Within r²SCAN+rVV10, the reaction BH2* → BH* + H* (decomposition of an adsorbed fragment; the group's H moves to a surface Si atom that is three or more bonds from its site, and its B atom bonds to a surface Si atom that is two bonds from its site) at two neighbouring rebonded atoms at a step's foot (Si-BH2 and Si-H) on otherwise clean Si(001)-2×1 with rebonded SB steps (4.73 nm² cell) (remark: a bare dimer is flat rather than buckled in some state; its electronic state is in doubt; the steps were kept buckled, though a level form with spins is lower in some methods; the surface rearranged as it relaxed) is found to have a transition-state interatomic distance of the H–Si bond made in the reaction of 1.70 Å, a transition-state interatomic distance of the B–Si bond made in the reaction of 3.56 Å, a d(B–H) at the TS (bond cleaved) of 1.85 Å and a lower bound on the imaginary frequency of the transition state of 1134 cm⁻¹.